Task: estimate the ωB97M-V/SMD//B3LYP-D4 result for the aqueous cleavage of the Si-O bond of Si(CH3)2(OH)-OSiH3 (a cluster model of a low-k organosilicate) by HF with H3PO4 (3 further explicit waters, etchant at 1 mol/L, its parts already together, associative path) (remark: this method missed its lab check).
Answer: in vacuo electronic energy contribution to the free energy of activation at 25 °C -34.0 kJ/mol, ΔΔG‡_solv (continuum model, 25 °C) 48.3 kJ/mol, zero-point correction to the Gibbs free energy barrier at 25 °C 3.7 kJ/mol, thermal enthalpy correction to ΔG‡ (excluding ZPE) at 25 °C -1.8 kJ/mol and −TΔS‡ at 25 °C 58.0 kJ/mol

Q: What does ωB97M-V/SMD//B3LYP-D4 give for the combined attack of HF and H<sub>3</sub>O⁺ in water that cleaves the Zr–N bond of the oxidized zirconium nitride surface model ZrF<sub>3</sub>-NHZr(OH)<sub>3</sub> (1 M pre-complexed etchant, +3 explicit H2O, new metal-ligand bond forms first) (remark: this method missed its lab check; the metal has fewer neighbors than in many solids, so may react far more easily than its film; the metal may hold too few waters; ωB97M-V's barriers on metals are below measured ones; forms with a further bridge, which can be much lower, were left out)?
A: The in vacuo electronic energy contribution to the free energy of activation at 25 °C is 19.3 kJ/mol, the ΔΔG‡_solv (continuum model, 25 °C) is 34.5 kJ/mol, the zero-point correction to the Gibbs free energy barrier at 25 °C is -5.6 kJ/mol, the thermal enthalpy correction to ΔG‡ (excluding ZPE) at 25 °C is 1.8 kJ/mol and the −TΔS‡ at 25 °C is -3.7 kJ/mol.

Task: estimate the ωB97M-V/SMD//B3LYP-D4 result for the wet-etch step in which aqueous F⁻ breaks the Si-H bond on silicon (modeled as the cluster SiH(SiH<sub>3</sub>)<sub>2</sub>-H) (no explicit water beyond the model, etchant concentration 1 mol·L⁻¹, associative mechanism) (remark: this method missed its lab check; rough, as its top isn't a saddle; with so few waters the barrier may be far off).
Answer: in vacuo electronic energy contribution to the free energy of activation at 25 °C 205.6 kJ/mol, ΔΔG‡_solv (continuum model, 25 °C) -108.2 kJ/mol, zero-point correction to the Gibbs free energy barrier at 25 °C -8.3 kJ/mol, thermal enthalpy correction to ΔG‡ (excluding ZPE) at 25 °C 0.8 kJ/mol and −TΔS‡ at 25 °C -1.0 kJ/mol

Q: What does ωB97M-V/SMD//B3LYP-D4 give for Si–N bond cleavage in the silicon nitride cluster model Si(NHSiH<sub>3</sub>)(NH<sub>2</sub>)<sub>2</sub>-NHSiH<sub>3</sub> by two HF molecules in aqueous solution (associative route in 1 M pre-associated etchant with 3 extra explicit solvent waters) (remark: this method missed its lab check; probably overstates the barrier, as another protonated group would leave first; ωB97M-V's Si-N barriers are far below those from measured etch rates)?
A: The in vacuo electronic energy contribution to the free energy of activation at 25 °C is 56.3 kJ/mol, the ΔΔG‡_solv (continuum model, 25 °C) is -12.6 kJ/mol, the zero-point correction to the Gibbs free energy barrier at 25 °C is -3.3 kJ/mol, the thermal enthalpy correction to ΔG‡ (excluding ZPE) at 25 °C is -2.8 kJ/mol and the −TΔS‡ at 25 °C is 7.4 kJ/mol.

Q: What does ωB97M-V/SMD//B3LYP-D4 give for the aqueous cleavage of the Si-N bond of Si(CH3)2(NH2)-NHSiH3 (a cluster model of SiCN) by HF2⁻ with NH4⁺ (3 further explicit waters, etchant at 1 mol/L, its parts already together, associative path) (remark: this method missed its lab check; probably overstates the barrier, as another protonated group would leave first; ωB97M-V's Si-N barriers are far below those from measured etch rates)?
A: The in vacuo electronic energy contribution to the free energy of activation at 25 °C is 27.4 kJ/mol, the ΔΔG‡_solv (continuum model, 25 °C) is 14.3 kJ/mol, the zero-point correction to the Gibbs free energy barrier at 25 °C is -8.0 kJ/mol, the thermal enthalpy correction to ΔG‡ (excluding ZPE) at 25 °C is -0.1 kJ/mol and the −TΔS‡ at 25 °C is -0.4 kJ/mol.

Task: estimate the ωB97M-V/SMD//B3LYP-D4 result for the aqueous cleavage of the Si-Si bond of SiH(OSiH3)2-SiH3 (a cluster model of silicon's native oxide) by water (helped by H3PO4) (3 additional explicit water molecules, 1 M etchant, associative mechanism) (remark: this method missed its lab check).
Answer: in vacuo electronic energy contribution to the free energy of activation at 25 °C 89.5 kJ/mol, ΔΔG‡_solv (continuum model, 25 °C) -46.0 kJ/mol, zero-point correction to the Gibbs free energy barrier at 25 °C 3.6 kJ/mol, thermal enthalpy correction to ΔG‡ (excluding ZPE) at 25 °C -1.6 kJ/mol and −TΔS‡ at 25 °C 61.3 kJ/mol

Task: estimate the ωB97M-V/SMD//B3LYP-D4 result for HF/H<sub>3</sub>O⁺ attack on the Si-N bond of Si(NH<sub>2</sub>)<sub>2</sub>-NH in the cyclic Si3N4 model cluster Si(NH<sub>2</sub>)<sub>2</sub>NH(SiH<sub>2</sub>NH)<sub>3</sub> in aqueous solution (associative route in 1 M pre-associated etchant with 3 extra explicit solvent waters) (remark: this method missed its lab check; another path, with a much lower barrier, may be taken instead; ωB97M-V's Si-N barriers are far below those from measured etch rates).
Answer: in vacuo electronic energy contribution to the free energy of activation at 25 °C 21.6 kJ/mol, ΔΔG‡_solv (continuum model, 25 °C) 27.5 kJ/mol, zero-point correction to the Gibbs free energy barrier at 25 °C -4.6 kJ/mol, thermal enthalpy correction to ΔG‡ (excluding ZPE) at 25 °C -0.2 kJ/mol and −TΔS‡ at 25 °C -1.2 kJ/mol

Task: estimate the ωB97M-V/SMD//B3LYP-D4 result for Si-Si bond cleavage by aqueous HF in the Si(OH)<sub>3</sub>-Si(SiH<sub>3</sub>)<sub>2</sub>GeH<sub>3</sub> cluster model of SiGe (3 additional explicit water molecules, 1 M etchant, associative mechanism) (remark: this method missed its lab check).
Answer: in vacuo electronic energy contribution to the free energy of activation at 25 °C 5.5 kJ/mol, ΔΔG‡_solv (continuum model, 25 °C) -19.2 kJ/mol, zero-point correction to the Gibbs free energy barrier at 25 °C 11.1 kJ/mol, thermal enthalpy correction to ΔG‡ (excluding ZPE) at 25 °C -1.9 kJ/mol and −TΔS‡ at 25 °C 54.2 kJ/mol

Task: estimate the ωB97M-V/SMD//B3LYP-D4 result for the reaction of the F⁻ anion with the silicon nitride model compound SiF<sub>3</sub>-NHSi(NH<sub>2</sub>)<sub>3</sub> to break the Si–N bond under aqueous conditions (3 additional explicit water molecules, 1 M etchant, associative mechanism) (remark: this method missed its lab check; ωB97M-V's Si-N barriers are far below those from measured etch rates).
Answer: in vacuo electronic energy contribution to the free energy of activation at 25 °C -26.2 kJ/mol, ΔΔG‡_solv (continuum model, 25 °C) -6.9 kJ/mol, zero-point correction to the Gibbs free energy barrier at 25 °C 14.2 kJ/mol, thermal enthalpy correction to ΔG‡ (excluding ZPE) at 25 °C -5.4 kJ/mol and −TΔS‡ at 25 °C 67.4 kJ/mol

Task: estimate the ωB97M-V/SMD//B3LYP-D4 result for Si nitride Si-N bond cleavage by OH⁻ (Si(OH)<sub>3</sub>-NHSiH<sub>3</sub> cluster, aqueous phase) (4 additional explicit water molecules, 1 M etchant, associative mechanism) (remark: this method missed its lab check; ωB97M-V's Si-N barriers are far below those from measured etch rates).
Answer: in vacuo electronic energy contribution to the free energy of activation at 25 °C 37.3 kJ/mol, ΔΔG‡_solv (continuum model, 25 °C) 13.9 kJ/mol, zero-point correction to the Gibbs free energy barrier at 25 °C -0.7 kJ/mol, thermal enthalpy correction to ΔG‡ (excluding ZPE) at 25 °C -7.8 kJ/mol and −TΔS‡ at 25 °C 18.8 kJ/mol

Task: estimate the ωB97M-V/SMD//B3LYP-D4 result for Ge–O bond cleavage in Ge(OH)<sub>3</sub>-OH by F⁻ in aqueous solution (3 additional explicit water molecules, 1 M etchant, associative mechanism) (remark: this method missed its lab check).
Answer: in vacuo electronic energy contribution to the free energy of activation at 25 °C -91.0 kJ/mol, ΔΔG‡_solv (continuum model, 25 °C) 90.4 kJ/mol and zero-point correction to the Gibbs free energy barrier at 25 °C 8.6 kJ/mol

Task: estimate the ωB97M-V/SMD//B3LYP-D4 result for the aqueous oxidation of the Si-Si bond of SiHF-Si on an edge of a ten-atom cage cut from silicon and capped with H, as on a (100) face (a cluster model of silicon) by peracetic acid with HF (3 further explicit waters, etchant at 1 mol/L, its parts already together, multistep oxidation) (remark: this method missed its lab check).
Answer: in vacuo electronic energy contribution to the free energy of activation at 25 °C 10.3 kJ/mol, ΔΔG‡_solv (continuum model, 25 °C) 0.0 kJ/mol, zero-point correction to the Gibbs free energy barrier at 25 °C 2.4 kJ/mol, thermal enthalpy correction to ΔG‡ (excluding ZPE) at 25 °C -0.5 kJ/mol and −TΔS‡ at 25 °C 59.5 kJ/mol

Task: estimate the ωB97M-V/SMD//B3LYP-D4 result for the aqueous cleavage of the Ge-Si bond of Ge(SiH3)3-SiH3 (a cluster model of SiGe) by HF2⁻ with NH4⁺ (3 further explicit waters, etchant at 1 mol/L, its parts already together, direct path with no adduct) (remark: this method missed its lab check; ωB97M-V's barriers for Ge and SiGe are far above those from measured etch rates).
Answer: in vacuo electronic energy contribution to the free energy of activation at 25 °C 143.2 kJ/mol, ΔΔG‡_solv (continuum model, 25 °C) -9.0 kJ/mol, zero-point correction to the Gibbs free energy barrier at 25 °C -4.7 kJ/mol, thermal enthalpy correction to ΔG‡ (excluding ZPE) at 25 °C 2.0 kJ/mol and −TΔS‡ at 25 °C 51.8 kJ/mol

Task: estimate the ωB97M-V/SMD//B3LYP-D4 result for Si nitride Si-N scission by H<sub>3</sub>PO<sub>4</sub> (SiF<sub>3</sub>-N(SiH<sub>3</sub>)<sub>2</sub> cluster, aqueous phase) (6 additional explicit water molecules, 1 M etchant, associative mechanism) (remark: this method missed its lab check; ωB97M-V's Si-N barriers are far below those from measured etch rates).
Answer: in vacuo electronic energy contribution to the free energy of activation at 25 °C -33.9 kJ/mol, ΔΔG‡_solv (continuum model, 25 °C) 3.9 kJ/mol, zero-point correction to the Gibbs free energy barrier at 25 °C 3.7 kJ/mol, thermal enthalpy correction to ΔG‡ (excluding ZPE) at 25 °C -2.3 kJ/mol and −TΔS‡ at 25 °C 65.3 kJ/mol

Task: estimate the ωB97M-V/SMD//B3LYP-D4 result for OH⁻-mediated Mo–O bond scission in the MoO<sub>3</sub> model cluster MoO<sub>2</sub>(OH)-OMoO<sub>2</sub>OH in water (hydrolytic pathway, 1 M etchant, 2 added explicit waters) (remark: this method missed its lab check; the metal has fewer neighbors than in many solids, so may react far more easily than its film; the metal may hold too few waters; ωB97M-V's barriers on metals are below measured ones; forms with a further bridge, which can be much lower, were left out).
Answer: in vacuo electronic energy contribution to the free energy of activation at 25 °C 33.3 kJ/mol, ΔΔG‡_solv (continuum model, 25 °C) 2.6 kJ/mol, zero-point correction to the Gibbs free energy barrier at 25 °C -8.8 kJ/mol, thermal enthalpy correction to ΔG‡ (excluding ZPE) at 25 °C 1.1 kJ/mol and −TΔS‡ at 25 °C -2.5 kJ/mol

Q: What does ωB97M-V/SMD//B3LYP-D4 give for the combined attack of HF and H<sub>3</sub>O⁺ on a GeH(SiH<sub>3</sub>)(OH)-SiH<sub>3</sub> cluster representing SiGe with Ge–Si bond rupture in aqueous medium (microsolvated by 3 additional H2O, c(preassociated etchant) = 1 mol/L, direct path without an adduct) (remark: this method missed its lab check; ωB97M-V's barriers for Ge and SiGe are far above those from measured etch rates)?
A: The in vacuo electronic energy contribution to the free energy of activation at 25 °C is 126.1 kJ/mol, the ΔΔG‡_solv (continuum model, 25 °C) is -30.1 kJ/mol, the zero-point correction to the Gibbs free energy barrier at 25 °C is 3.1 kJ/mol, the thermal enthalpy correction to ΔG‡ (excluding ZPE) at 25 °C is 1.2 kJ/mol and the −TΔS‡ at 25 °C is 52.5 kJ/mol.

Task: estimate the ωB97M-V/SMD//B3LYP-D4 result for the reaction of Si(NHSiH<sub>3</sub>)(OH)<sub>2</sub>-NHSiH<sub>3</sub> (cluster model of silicon nitride) with HO<sub>2</sub>⁻ in water that cleaves the Si-N bond of the cluster while leaving the O-O bond of HO<sub>2</sub>⁻ intact (3 additional explicit water molecules, 1 M etchant, associative mechanism) (remark: this method missed its lab check; ωB97M-V's Si-N barriers are far below those from measured etch rates).
Answer: in vacuo electronic energy contribution to the free energy of activation at 25 °C 46.5 kJ/mol, ΔΔG‡_solv (continuum model, 25 °C) 9.0 kJ/mol, zero-point correction to the Gibbs free energy barrier at 25 °C -3.6 kJ/mol, thermal enthalpy correction to ΔG‡ (excluding ZPE) at 25 °C -6.3 kJ/mol and −TΔS‡ at 25 °C 14.9 kJ/mol

Task: estimate the ωB97M-V/SMD//B3LYP-D4 result for Si-O bond breaking by NH<sub>3</sub>(aq) in SiO<sub>2</sub> modeled as a Si(OSiH<sub>3</sub>)<sub>3</sub>-OH cluster (3 additional explicit water molecules, 1 M etchant, associative mechanism) (remark: this method missed its lab check).
Answer: in vacuo electronic energy contribution to the free energy of activation at 25 °C 33.5 kJ/mol, ΔΔG‡_solv (continuum model, 25 °C) 19.6 kJ/mol, zero-point correction to the Gibbs free energy barrier at 25 °C 9.9 kJ/mol, thermal enthalpy correction to ΔG‡ (excluding ZPE) at 25 °C -12.5 kJ/mol and −TΔS‡ at 25 °C 84.1 kJ/mol

Task: estimate the ωB97M-V/SMD//B3LYP-D4 result for aqueous-phase Si–N bond scission by F⁻/NH<sub>4</sub>⁺ in the SiN_x model cluster Si(NH<sub>2</sub>)F<sub>2</sub>-N(SiH<sub>3</sub>)<sub>2</sub> (associative route in 1 M pre-associated etchant with 3 extra explicit solvent waters) (remark: this method missed its lab check; probably overstates the barrier, as another protonated group would leave first; counts from a minimum that may not be reached; ωB97M-V's Si-N barriers are far below those from measured etch rates).
Answer: in vacuo electronic energy contribution to the free energy of activation at 25 °C 40.4 kJ/mol, ΔΔG‡_solv (continuum model, 25 °C) 6.7 kJ/mol, zero-point correction to the Gibbs free energy barrier at 25 °C 0.5 kJ/mol, thermal enthalpy correction to ΔG‡ (excluding ZPE) at 25 °C 1.8 kJ/mol and −TΔS‡ at 25 °C -5.5 kJ/mol

Q: What does ωB97M-V/SMD//B3LYP-D4 give for the reaction SiH(OSiH<sub>3</sub>)<sub>2</sub>-SiH<sub>3</sub> + OH⁻ (Si-Si cleavage, aqueous, Si native oxide cluster model) (3 additional explicit water molecules, 1 M etchant, associative mechanism) (remark: this method missed its lab check)?
A: The in vacuo electronic energy contribution to the free energy of activation at 25 °C is -80.9 kJ/mol, the ΔΔG‡_solv (continuum model, 25 °C) is 53.2 kJ/mol, the zero-point correction to the Gibbs free energy barrier at 25 °C is 4.2 kJ/mol, the thermal enthalpy correction to ΔG‡ (excluding ZPE) at 25 °C is -3.2 kJ/mol and the −TΔS‡ at 25 °C is 62.5 kJ/mol.

Task: estimate the ωB97M-V/SMD//B3LYP-D4 result for the edge-site SiF<sub>2</sub>-Si bond of a Si10 cluster model of H-terminated Si(100), oxidized in water by a H<sub>2</sub>O<sub>2</sub> + NH<sub>3</sub> mixture (3 extra waters included explicitly, relative to the preassociated etchant at 1 M, multistep oxidation path) (remark: this method missed its lab check).
Answer: in vacuo electronic energy contribution to the free energy of activation at 25 °C 5.6 kJ/mol, ΔΔG‡_solv (continuum model, 25 °C) -34.1 kJ/mol, zero-point correction to the Gibbs free energy barrier at 25 °C -5.3 kJ/mol, thermal enthalpy correction to ΔG‡ (excluding ZPE) at 25 °C -3.1 kJ/mol and −TΔS‡ at 25 °C 66.6 kJ/mol

Q: What does ωB97M-V/SMD//B3LYP-D4 give for HCl-induced splitting of AlCl2(H2O)-SbH2 (AlSb model cluster) at its Al–Sb bond under aqueous conditions (1 M pre-complexed etchant, +3 explicit H2O, direct reaction, no adduct formed) (remark: this method missed its lab check; the metal has fewer neighbors than in many solids, so may react far more easily than its film; the metal may hold too few waters; ωB97M-V's barriers on metals are below measured ones)?
A: The in vacuo electronic energy contribution to the free energy of activation at 25 °C is 66.3 kJ/mol, the ΔΔG‡_solv (continuum model, 25 °C) is -9.3 kJ/mol, the zero-point correction to the Gibbs free energy barrier at 25 °C is 0.6 kJ/mol, the thermal enthalpy correction to ΔG‡ (excluding ZPE) at 25 °C is -3.0 kJ/mol and the −TΔS‡ at 25 °C is 8.3 kJ/mol.

Task: estimate the ωB97M-V/SMD//B3LYP-D4 result for the aqueous oxidation of the Si-Si bond of SiF<sub>3</sub>-SiH<sub>3</sub> (a silicon cluster model) by peracetic acid with HF (3 extra waters included explicitly, relative to the preassociated etchant at 1 M, multistep oxidation path) (remark: this method missed its lab check).
Answer: in vacuo electronic energy contribution to the free energy of activation at 25 °C 32.0 kJ/mol, ΔΔG‡_solv (continuum model, 25 °C) -37.2 kJ/mol, zero-point correction to the Gibbs free energy barrier at 25 °C 3.5 kJ/mol, thermal enthalpy correction to ΔG‡ (excluding ZPE) at 25 °C 0.6 kJ/mol and −TΔS‡ at 25 °C 51.9 kJ/mol

Q: What does ωB97M-V/SMD//B3LYP-D4 give for the aqueous cleavage of the Ta-O bond of TaO(OH)2-OTaO(OH)2 (a cluster model of Ta2O5) by HF (4 further explicit waters, etchant at 1 mol/L, a path on which the metal first binds the new group) (remark: this method missed its lab check; the vibrations don't confirm a saddle; the metal has fewer neighbors than in many solids, so may react far more easily than its film; the metal may hold too few waters; ωB97M-V's barriers on metals are below measured ones; forms with a further bridge, which can be much lower, were left out)?
A: The in vacuo electronic energy contribution to the free energy of activation at 25 °C is 136.5 kJ/mol, the ΔΔG‡_solv (continuum model, 25 °C) is -71.8 kJ/mol, the zero-point correction to the Gibbs free energy barrier at 25 °C is 0.9 kJ/mol, the thermal enthalpy correction to ΔG‡ (excluding ZPE) at 25 °C is -1.9 kJ/mol and the −TΔS‡ at 25 °C is 2.6 kJ/mol.